## L12 Pt3Ag [Pm-3m], -1.6% uniaxial strain along [001]
HSE06 results
remark: doubtful
density of states within about 0.2 eV of the Fermi energy: 0.638 states/eV per atom